1. (2×1)-reconstructed Si(100) carrying one Br on every dimer atom, etch step (*Si)2(*SiBr)SiBr + Br(g) → (*Si)2SiBr2 + *SiBr• (Br• breaking the Si-Si dimer bond), 1.18 nm² supercell: r2SCAN+rVV10 (remark: not checked against measurements; without the halogen atom's spin-orbit coupling) adsorption energy of the reactant in the initial state, negative when bound -0.37 eV
2. AlN(0001) with 0.75 ML NH₂ + 0.25 ML NH₃ on the surface Al atoms, reaction NH2* + butanal → N=C4H8* + H2O, surface cell area 1.00 nm²: r2SCAN+rVV10 (remark: other bonds change too; the polar slab has an unscreened field) length of the new C-N bond in the product 1.26 Å, length of the new H-N bond in the product 1.01 Å
3. HfGa2 in I41/amd, r2SCAN structure: DFT-r2SCAN ρ₀λ product along a (constant mean free path approximation) 15.3 ×10⁻¹⁶ Ω m², resistivity–mean free path product for transport along c, constant-λ approximation 28.3 ×10⁻¹⁶ Ω m², constant-mean-free-path ρλ (harmonic mean over the three principal axes) 18.0 ×10⁻¹⁶ Ω m²
4. amorphous In-Ga-Zn oxide (In:Ga:Zn = 1:2:1), Zn atom (bonded to 4 O; 3.78 Å from the defect) at an O vacancy holding two H (charge 0; as two H on metals; the missing O was bonded to 1 In, 2 Ga and 1 Zn; nearest metals Zn at 1.9 Å, Ga at 2.0 Å, In at 2.2 Å, Ga at 3.0 Å and Ga at 3.2 Å): LAK on r2SCAN geometries (remark: such values missed their lab check; a learned potential made the glass; includes a lasting rearrangement of the glass) ⁶⁷Zn C_Q -11.3 MHz
5. gas-phase dissociative electron attachment e⁻ + InHEt2 → InHEt + C2H5⁻: r2SCAN-D4//ωB97X-D3(BJ) (remark: not checked against measurements) thermochemical onset at 0 K 2.60 eV
6. OH-covered a-InGaZnO₄ with 6.9 OH nm⁻², reaction O-AlCl2* + H2O → O-AlCl(OH)* + HCl (co-reactant's ligand exchange; following O-H* + AlCl3 → O-AlCl2* + HCl; the grafted Al is bonded to one O and one OH of the surface), 1.16 nm² supercell: transition-state theory on RPBE//r2SCAN+rVV10 (remark: r2SCAN+rVV10 missed its lab check on barriers; a higher saddle may lie on the way; one patch of a glass that a learned potential made; the barrier may be largely the molecule's release from another site; the products lie above the transition state) common logarithm of the rate constant in s⁻¹ for the adsorbed reactant to cross the barrier at 300 °C 5.2, common logarithm of the rate constant in s⁻¹ for the adsorbed reactant to cross the barrier at 400 °C 6.3
7. unsupported 5-cation-layer slab model of the (111) surface of cubic fluorite CeO₂ (Fm-3m), clean slab: r2SCAN+rVV10 (remark: not checked against measurements; the k-mesh can miss a band edge) depth of the bulk conduction band minimum below the mean vacuum level of the two faces 4.50 eV
8. elementary step SiH₃CH₃* + * → SiH₂CH₃* + H* on TaSi₂(101̄2) with Si termination: harmonic transition-state theory on rev-vdW-DF2 (remark: this method missed its lab check on barriers; a reactant or product has no intact minimum) log10 of the backward rate constant in site⁻¹ s⁻¹ at 300 °C and unit coverages 7.6
9. Cu in Fm3̄m, cubic, relaxed [111] tensile loading at a fixed hydrostatic pressure of 8 GPa, with the pressurized crystal as the stress and strain reference: DFT-r2SCAN (remark: past the first instability in r2SCAN) stiffness of the softest long-wavelength acoustic mode at a tensile strain of 12.5% -4.0 GPa, stiffness of the softest long-wavelength acoustic mode at a tensile strain of 20% -19.9 GPa
10. bare molybdenum(110), reaction [C4H9O3P]H* + HfCl4 → [C4H9O3P]HfCl3* + HCl at a full inhibitor layer of butylphosphonic acid (bound by BuPO3H2 → PC4H10O3* + ½ H2; 5.9 per nm²), 1.54 nm² supercell, gas pressure 10 Pa: transition-state theory on rev-vdW-DF2//r2SCAN+rVV10 (remark: not checked against measurements; from a constrained structure, not a true saddle; with estimated vibrations) log10 of the first-order rate constant for reaction of the adsorbed species, in s⁻¹, at 250 °C -32.0
11. alpha-quartz SiO2 in P3221, P on Si's site next to a vacancy of Si, charge -3, atom: O with 1 P at 1.46 Å, 1.5 Å from the defect: PBEsol ΔSCF on r2SCAN geometries (remark: such values missed their lab check; an unsure alignment) ΔEB(O 1s) relative to the perfect crystal -3.58 eV
12. monoclinic ZrO₂ in P2₁/c, monoclinic, chromium-on-zirconium substitution: DD-RSH-CAM (remark: this method missed its lab check on levels) PL band width W(300 K) for electron capture by the 0 state 0.85 eV
13. bare TiN(100), reaction SiMe3(NHSiMe3) → SiMe3* + NHSiMe3* (SiMe3(NHSiMe3) = hexamethyldisilazane), 1.16 nm² cell, gas at 10 Pa: transition-state theory on optB88-vdW//r2SCAN+rVV10 (remark: r2SCAN+rVV10 missed its lab check on sticking probabilities; crowded by its periodic images; the product can fall back, so it assumes a further step that takes 1 s) log10 of net reaction events per site per second at 150 °C, disregarding competing reactions -8.2, log10 of net reaction events per site per second at 250 °C, disregarding competing reactions -7.3, log10 of net reaction events per site per second at 350 °C, disregarding competing reactions -7.5, log10 of net reaction events per site per second at 450 °C, disregarding competing reactions -8.2
14. amorphous indium gallium oxide with an atomic In:Ga ratio of 1:5, O atom (bonded to 2 In and 2 Ga; to 1 In and 2 Ga without the defect; 3.98 Å from the defect) at an O vacancy holding two H (charge +2; as one H on metal and a hydroxyl; the missing O was bonded to 3 Ga; nearest metals Ga at 2.0 Å, Ga at 2.2 Å, Ga at 2.6 Å, Ga at 3.2 Å and Ga at 3.4 Å): DFT-r2SCAN (remark: not checked against measurements; a learned potential made the glass; without the cell's charged background, about 0.2 eV higher per unit of positive charge; with the core hole its sign may differ) initial-state ΔBE(O 1s) vs. the O mean in the defect-free film 0.54 eV, defect-induced initial-state shift in the O 1s binding energy of the same atom 0.18 eV
15. second transition state in the aqueous cleavage of the Si-N bond of Si(OSiH3)2(OH)-NHSiH3 (a cluster model of silicon oxynitride) by OH⁻, 3 further explicit waters, etchant at 1 mol/L, associative path; at this point: H transfer: B3LYP-D4/C-PCM Si(central)–N(leaving) bond length 1.928 Å, absolute value of the imaginary frequency 1020 cm⁻¹
16. intermediate in the aqueous cleavage of the Si-H bond of Si(SiH3)2F-H (a cluster model of silicon) by OH⁻, 3 further explicit waters, etchant at 1 mol/L, associative path; at this point: adduct: ωB97M-V/SMD//B3LYP-D4 Wiberg bond index of the Si–H bond to the leaving group 0.90, IAO-derived charge of the silicon center 0.75 e, IAO partial charge of the leaving hydrogen atom -0.17 e, WBI(Si–O, new bond) 0.53
17. isolated Mo adatom on Ag(100): DFT-PBEsol (remark: the same calculation in r2SCAN+rVV10 missed its lab check on barriers) adatom migration barrier for hopping in the most favourable direction 0.610 eV, activation energy for adatom exchange with a surface atom 0.601 eV
18. bare GaN(10-10), etch step *GaCl + Cl2(g) → *GaCl-Cl + Cl (on 1 N) (Cl2 splitting its Cl-Cl bond; once the site has reacted with 1 Cl2), 0.99 nm² cell: ωB97M-V//r2SCAN+rVV10 (remark: not checked against measurements) adsorption energy of the reactant in the initial state, negative when bound -0.35 eV
19. one Zr atom on free-standing monolayer 1T-HfS2 with two S vacancies, one in each face and as close as they can be: rev-vdW-DF2 on r2SCAN+rVV10 geometries (remark: not checked against measurements; a trap on the path costs more to leave) cross-layer diffusion barrier starting at the landing site 1.58 eV
20. Ni(dmap)2 adsorbed on Ni(111), dmap: 1-dimethylamino-2-propoxide: detailed balance with unit sticking on rev-vdW-DF2 (remark: this method missed its lab check on binding energies) log10 k_des(200 °C) in s⁻¹ -6.0, log10 k_des(300 °C) in s⁻¹ -1.8, log10 k_des(400 °C) in s⁻¹ 1.1
21. reconstruction of the clean β-phase Ga₂O₃ (010) face, after HF adsorption (0.7 molecules nm⁻²), 1.37 nm² supercell: HSE06//r2SCAN+rVV10 (remark: a rebuilt layer, which a real surface needn't reach) valence band maximum of the slab's upper half relative to vacuum -8.08 eV, vacuum-referenced CBM projected on the upper half of the slab -4.12 eV
22. Ta(CH3)2Cl adsorbed on Al-terminated Al3Ta(110): rev-vdW-DF2 (remark: this method missed its lab check) ΔEf [Ta(s), CH₄(g), HCl(g), H₂(g) reference] -0.02 eV
23. two-atom system of uncharged O and Fe in free space, zero of energy at infinitely separated atoms, lowest electronic state obtained: scalar-relativistic PBE0 (remark: not checked against measurements) interatomic potential at 0.9 Å 34.86 eV, interatomic potential at 1 Å 18.91 eV, interatomic potential at 1.1 Å 9.291 eV, interatomic potential at 1.2 Å 2.707 eV, interatomic potential at 1.3 Å -1.106 eV, interatomic potential at 1.4 Å -3.113 eV
24. zinc-blende GaAs in F-43m, N on As's site next to a vacancy of As, charge +1, atom: As with 4 Ga at 2.45 to 2.51 Å, 3.9 Å from the defect: r2SCAN ΔSCF (remark: such values missed their lab check; one k-point can split like atoms by about 0.3 eV) ΔEB(As 3d) relative to the perfect crystal 0.40 eV, initial-state contribution to the As 3d core-level shift relative to the perfect crystal 0.43 eV, screening contribution to the As 3d binding-energy shift with respect to the pristine crystal -0.03 eV
25. amorphous SiO2 on amorphous InGaZnO4, Si atom (bonded to 4 O at 1.61 to 1.65 Å; 0.2 Å into the amorphous SiO2 from the interface) in a stack: DFT-HSE06 (remark: one small model of the interface) ground-state intrinsic atomic orbital charge q_IAO of Si 1.76 e
26. amorphous In-Ga-Zn-O (In:Ga:Zn = 2:1:1), O atom (bonded to 2 In, 1 Ga and 1 Zn; 3.97 Å from the defect) at an O vacancy holding one H (charge -1; as H on metal; the missing O was bonded to 1 In and 2 Ga; nearest metals Ga at 1.9 Å, In at 2.0 Å, Ga at 2.7 Å, Zn at 3.1 Å and Zn at 3.3 Å): DFT-r2SCAN (remark: not checked against measurements; a learned potential made the glass; it may ionize in a larger cell; metals trap two of the electrons, and in HSE06 such forms are almost never as stable as charge +1; without the cell's charged background, about 0.2 eV higher per unit of positive charge; with the core hole its sign may differ) initial-state ΔBE(O 1s) vs. the O mean in the defect-free film 0.10 eV, defect-induced initial-state shift in the O 1s binding energy of the same atom -0.18 eV
27. aqueous species Y(C₂H₃O₂)(H₂O)₆²⁺, dodecahedral, singlet, ligand bound by 2 carboxyl O; ligand, in any protonation state: acetate: ωB97M-V/SMD//B3LYP-D4 with 12 explicit outer waters sum of IAO charges on the outer-shell water molecules 0.60 e
28. V in Im3̄m, cubic, r2SCAN-relaxed structure: DFT-PBEsol ballistic-limit conductance per cross-sectional area, current crossing the (001) plane 2.23 ×10¹⁵ S/m², ballistic-limit conductance per cross-sectional area, current crossing the (110) plane 2.15 ×10¹⁵ S/m², ballistic-limit conductance per cross-sectional area, current crossing the (111) plane 2.15 ×10¹⁵ S/m²
29. electron-impact fragmentation of SOF₂ gas into the cation SOF⁺ and the atomic anion F⁻: r2SCAN-D4//ωB97X-D3(BJ) (remark: not checked against measurements) thermochemical onset at 0 K 10.62 eV
30. bare CoO(100), ligand transfer O* + SF4 → O-SF3* + F*, which hands F to a top Co atom (originally bonded to 5 O), 1.42 nm² cell: transition-state theory on rev-vdW-DF2//r2SCAN+rVV10 (remark: not checked against measurements; a higher saddle may lie on the way; a surface atom is also pulled from its site) lg(k/s⁻¹) at 150 °C, reactant already adsorbed -0.8, lg(k/s⁻¹) at 250 °C, reactant already adsorbed 1.8, lg(k/s⁻¹) at 350 °C, reactant already adsorbed 3.6
31. superlattice built from repeated rutile TiO₂/SiO₂ (110) bilayers, 2 and 2 cation planes in turn, stress-free, space group Pmma: HSE06 on r2SCAN+rVV10 geometries (remark: not checked against measurements) computed bandgap 2.90 eV
32. bare tungsten(110), inhibitor layer of methanesulfonic acid (bound by MeSO3H → CH3SO3* + ½ H2), 1.48 nm² periodic slab, molecular surface concentration 0.7 nm⁻²: r2SCAN+rVV10 mean O-W bond length to the surface 2.21 Å, mean qB of the largest adsorbed fragment of each molecule -0.74 e, change in the surface-normal dipole moment per cell compared with the uninhibited surface, positive if its positive end is on the vacuum side 0.83 e Å